First-principles data

- (1 1 0) tetragonal Zr3Fe surface (P4/mmm, No. 123), 9.0 Å thick film: r2SCAN (remark: doubtful) magnetic moment 0.18 μB per atom
- monoclinic Cr3Rh7 (C2/m, No. 12): r2SCAN (remark: not the ground state) magnetic moment 0.58 μB per atom
- HfVO4, (001)-cut slab, approximately 10 Å in thickness, {110}-oriented in the parent tetragonal frame, sulfur in place of the outermost oxygen: r2SCAN (remark: doubtful: the k-mesh, or the interpolation on it, may be too coarse) magnetic moment 0.23 μB per atom
- monoclinic Ca3EuGe2As4 (Cm, No. 8): r2SCAN magnetic moment 0.70 μB per atom
- rhombohedral CuAgIrBr6 (R3, No. 146): r2SCAN+D3(BJ) magnetic moment 0.11 μB per atom
- TaTi3Pt2Al6 (P3m1): r2SCAN magnetic moment 0.21 μB per atom
- (0 1 0) monoclinic BaSrCrO4 surface (P2_1/m, No. 11), 11.5 Å thick film: HISS magnetic moment 0.29 μB per atom
- (1 0 0) tetragonal FePt4Ni3 surface (I4/mmm, No. 139), 3.8 Å thick film: HSE06 magnetic moment 1.06 μB per atom
- tetragonal CoPt2Pd (P4/mmm, No. 123): r2SCAN magnetic moment 0.77 μB per atom
- (1 0 0) tetragonal NpRu2Si2 surface (I4/mmm, No. 139), 4.1 Å thick film: PBEsol+SOC (remark: doubtful: differences from other cells or methods may come from unequal k-meshes, smearings or other settings) magnetic moment 0.62 μB per atom
- (11-20) rhombohedral RaRhF6 surface (R-3m, No. 166), 3.8 Å thick film: r2SCAN magnetic moment 0.12 μB per atom
- (1 1 0) tetragonal ordered FeGa0.2Al0.8 surface (P4/mmm, No. 123), 4.0 Å thick film: HSE06 magnetic moment 1.36 μB per atom
- (11-20) hexagonal NiCo2Ge2 surface (P-6m2, No. 187), 3.9 Å thick film: r2SCAN (remark: not the ground state) magnetic moment 0.73 μB per atom
- MnFe2F8 (I-42m), (101) surface, 4.3 Å film: HSE06 (remark: not the ground state) magnetic moment 1.36 μB per atom
- (10-10) hexagonal CuAuO2 surface (P6_3/mmc, No. 194), 10.3 Å thick film: PBEsol magnetic moment 0.00 μB per atom
- Li, (0001)-cut slab, about 15 Å thick, with manganese in place of the outermost lithium: LDA (VWN) magnetic moment 1.39 μB per atom